M08-SO predicts that KAuTe2 (P4/mbm, no. 127) (fixed KAuSe2 cell) has a calculated direct gap E_g,dir of 3.279 eV.

GW (G0W0 from r2SCAN) gives SrYScTe4 (P2/m, no. 10) a calculated band gap of 1.70 eV.

PET-MAD-S 1.6 (machine-learned potential) predicts that cristobalite-type BAsO4 (I-4, no. 82) (+2.4% (110) biaxial strain) (remark: without LO-TO splitting) has a highest-frequency Γ mode without LO–TO splitting of 964 cm-1.

hybrid DFT (HSE06) gives LaBi2O4Br (P4/mmm) (on the lattice of YBi2O4Br) a calculated direct gap E_g,dir of 2.929 eV.

HSE06+BSE gives Sr2GeO4 (I4/mmm, no. 139) a RI at 589 nm (incl. excitons) of 1.982.

DFT (r2SCAN) gives Ba5Ga (P4/mmm, no. 123) an average DOS within approximately ±0.2 eV of the Fermi level of 1.410 states/eV per atom, a free-carrier plasma energy averaged over all directions of 2.134 eV, an in-plane Drude plasma frequency of 2.293 eV, a c-axis unscreened plasma energy of 1.773 eV, a bulk resistivity × MFP, directional mean of 29.62 10⁻¹⁶ Ω m² and an in-plane ρλ product of 25.44 10⁻¹⁶ Ω m².

hybrid DFT (HSE06) gives Ta4AlGe (I422, no. 97) an atomic volume of 16.8 Å3/atom.

optB88-vdW gives Y2AsTe (R-3m, no. 166) (fixed Sc2AsTe cell) an average DOS within approximately ±0.2 eV of the Fermi level of 0.331 states/eV per atom and an average Fermi velocity of 6.939 10⁵ m/s.

DFT (r2SCAN) predicts that Mg2Ni4AsP3 (Amm2) has a polycrystalline transverse sound velocity of 2.310 km/s and a Debye temperature from elastic constants of 325.3 K.

DFT (r2SCAN) gives CoNiP (P-62m, no. 189) (fixed RhNiP cell) a magnetization M of 0.42 μB per atom.

PET-OMat-S (machine-learned potential) gives ordered AlP0.25As0.75 (P3m1, no. 156) a C44 of 34.90 GPa, an isotropic Poisson ratio (VRH) of 0.249, a Vickers hardness H_V from an empirical formula of 6.237 GPa, a speed of sound (longitudinal, polycrystalline) of 6.114 km/s, a polycrystalline transverse sound velocity of 3.535 km/s and a Debye temperature from elastic constants of 411.8 K.

DFT-PBEsol gives Sc2Zn2AsSbO2 (P4mm, no. 99) a ΔE_f of -1.62 eV atom⁻¹.

DFT (r2SCAN) gives ZrMoIr6 (P4/mmm, no. 123) an average DOS within approximately ±0.2 eV of the Fermi level of 0.378 states/eV per atom.

PET-OMat-S (machine-learned potential) predicts that InPbSb2 (R-3m) (remark: without LO-TO splitting) has a highest-frequency Γ mode without LO–TO splitting of 117 cm-1.

DFT-PBEsol gives Ba2Pb3SnS6 (C2, no. 5) an electron effective mass of 0.20 m_e.

rMS-RPBEl gives PdPt5Ag2 (Immm, no. 71) (-1.6% [001] uniaxial strain) an atomic volume of 15.3 Å3/atom.

BEEF-vdW predicts that FrPdO2 (Cmcm, no. 63) (remark: doubtful: it includes the strain energy of another functional's geometry) has a ΔE_f of -0.85 eV atom⁻¹.

hybrid DFT (HSE06) gives MgY3N (Pmmm, no. 47) a frequency of the lowest Γ-point optical mode (negative values denote imaginary frequencies) of 94.35 cm-1.

r2SCAN+SOC gives NiAs-type IrSn (P6_3/mmc, no. 194) (+0.5% (11-20) biaxial strain) an average DOS within approximately ±0.2 eV of the Fermi level of 0.409 states/eV per atom and an average Fermi velocity of 7.303 10⁵ m/s.

DFT (r2SCAN) gives Sc2PdAg (P4/mmm, no. 123) an atomic volume of 18.9 Å3/atom.

RS-DDH predicts that SrThCl6 (R-3, no. 148) ([11-20]–[0001] shear strain: +2.25%) (remark: doubtful: the k-points may have missed a band edge, or a crossing of bands) has a calculated band gap of 8.22 eV.

MACE-MPA-0 (machine-learned potential) predicts that Ga4AlP4Sb (Imm2, no. 44) (-1% (001) biaxial strain) has an atomic volume of 22.2 Å3/atom.

PET-OMAD-S (machine-learned potential) predicts that TaPtCuZn (F-43m) (remark: without LO-TO splitting) has a highest-frequency Γ mode without LO–TO splitting of 174 cm-1.

DFT (r2SCAN) gives Ni2P (P-62m, no. 189) a density ρ of 7.541 g/cc, a mean nearest-neighbour (NN) spacing of 2.240 angstrom, a cell parameter a of 5.813 angstrom, a cell length c of 3.349 angstrom and a mean distance between the Ni site and its first-shell neighbors of 2.448 angstrom. In the lab, it shows a density of 7.2 g/cm³ (pycnometry) and a = 5.85, c = 3.37 Å (Fe2P type).